Relaxed structures from a DFT study of N on O's site next to Si on Zr's site in ZrO2 (P21/c)

They can include metastable forms and reference structures, such as a clean host or a free molecule. Learned potentials proposed many of the starting structures, and made any amorphous part.

A periodic cell (NO95SiZr47, charge +2, net moment 1 μB), relaxed in r2SCAN:
144
Lattice="-4.2817 -10.4501 -5.2588 4.2817 -10.4501 5.2588 -11.1779 5.2251 5.2588" pbc="T T T"
Zr -3.364 -10.191 -3.733
O -4.953 -9.122 -2.754
O -4.422 -11.783 -2.505
O -4.489 -6.602 -2.533
O -2.792 -4.257 -1.866
O -2.634 -14.822 -1.815
O -7.786 -9.582 -1.783
O -2.616 -9.542 -1.834
Zr -6.103 -5.506 -1.567
Zr -6.053 -10.652 -1.51
Zr -3.804 -13.296 -1.081
Zr -8.999 -8.07 -1.099
Zr -3.824 -8.057 -1.109
O -2.078 -17.446 -0.84
O -7.221 -12.188 -0.817
O -2.083 -12.186 -0.808
O -7.271 -6.98 -0.809
O -12.438 -6.94 -0.802
O -2.124 -6.916 -0.791
O -5.156 -3.883 -0.356
N -2.941 -2.539 -0.221
O -0.193 -19.589 -0.126
O -5.398 -14.412 -0.113
O -0.237 -14.406 -0.149
O -10.575 -9.181 -0.112
O -5.376 -9.177 -0.111
O -0.238 -9.168 -0.118
O -10.561 -3.954 -0.108
O -0.296 -3.932 -0.111
O -4.89 -11.718 0.127
O -10.091 -6.501 0.123
O -4.963 -6.481 0.103
O -3.067 -13.953 0.808
O -8.226 -8.732 0.806
O -3.052 -8.713 0.82
O -8.18 -3.556 0.764
O -13.352 -3.47 0.817
O -3.012 -3.381 0.855
Zr -1.339 -18.083 1.089
Zr -1.356 -12.869 1.092
Zr -6.48 -12.837 1.105
Zr -11.662 -7.616 1.11
Zr -6.508 -7.646 1.103
Zr -1.326 -7.642 1.102
Zr -11.625 -2.38 1.124
Zr -6.503 -2.349 1.097
Zr -1.228 -2.365 1.227
Zr 0.91 -15.491 1.441
Zr -4.279 -15.467 1.521
Zr 0.945 -10.261 1.55
Zr -9.407 -10.231 1.524
Zr -4.212 -10.245 1.546
Zr -4.276 -5.069 1.501
Zr -9.404 -5.005 1.523
Zr 0.9 -5.021 1.523
Zr -4.25 0.232 1.547
O -2.54 -16.572 1.8
O -7.683 -11.342 1.829
O -2.436 -11.318 1.839
O -7.704 -6.15 1.843
O -12.856 -6.097 1.816
O -2.518 -6.068 1.781
O -2.491 -0.863 1.826
O -7.725 -0.92 1.86
O -0.704 -14.433 2.439
O -5.808 -3.905 2.406
O -5.836 -14.336 2.517
O -0.614 -9.197 2.517
O -10.987 -9.114 2.502
O -5.8 -9.11 2.513
O -10.973 -3.876 2.517
O -0.661 -3.886 2.542
O -5.84 1.332 2.519
O -5.358 -17.026 2.746
O -10.506 -11.814 2.727
O -5.339 -11.793 2.747
O -5.33 -6.561 2.717
O -0.223 -6.608 2.737
O -10.531 -6.564 2.767
O -5.367 -1.353 2.789
O -10.54 -1.328 2.775
O -0.18 -12.159 2.956
O -8.659 -14.789 3.424
O -3.494 -14.805 3.419
O -8.633 -9.541 3.419
O -8.632 -4.31 3.416
O -3.482 -4.325 3.372
O -8.67 0.884 3.448
O 1.652 -9.696 3.535
O -3.475 -9.595 3.466
Zr -6.935 -15.896 3.738
Zr -12.084 -10.679 3.713
Zr -6.909 -10.661 3.725
Zr -1.777 -5.451 3.733
Zr -12.082 -5.441 3.746
Zr -6.929 -5.443 3.714
Zr -12.123 -0.198 3.745
Zr -6.931 -0.228 3.747
Si 0.205 -13.635 3.751
Zr -1.753 -10.709 3.798
Zr -9.837 -8.062 4.148
Zr -4.665 -2.831 4.129
Zr -9.851 2.383 4.136
Zr -4.696 -13.302 4.154
Zr -9.791 -13.248 4.152
Zr -4.672 -8.07 4.154
Zr 0.466 -8.072 4.164
Zr -9.855 -2.836 4.151
O -2.992 -12.196 4.445
O -2.973 -6.943 4.439
O -8.114 -12.142 4.477
O -8.158 -6.885 4.507
O -8.143 -1.727 4.481
O -6.262 -9.178 5.142
O -1.115 -9.116 5.129
O -6.246 -3.949 5.102
O -10.941 -11.721 5.343
O -5.786 -6.499 5.347
O -11.135 3.987 5.272
O -5.78 -11.723 5.391
O -10.947 -6.492 5.445
O -0.625 -6.493 5.363
O -10.956 -1.26 5.371
O -5.79 -1.268 5.375
O -0.802 -11.568 5.499
O -9.064 -8.761 6.025
O -3.919 -3.495 6.045
O -3.933 -8.724 6.074
O 1.217 -8.708 6.082
O -9.063 -3.571 6.091
O -9.149 1.766 6.079
Zr -7.35 -2.38 6.333
Zr -7.355 -7.632 6.35
Zr -2.196 -7.632 6.355
Zr -5.074 -5.023 6.739
Zr -5.132 -10.229 6.792
O -8.566 -11.317 7.113
O -3.382 -6.1 7.065
O -8.559 -0.888 7.058
O -8.607 -6.253 7.254
O -6.728 -9.108 7.779
O -6.705 -3.906 7.752
O -6.184 -6.566 7.966
Zr -7.678 -5.309 8.903
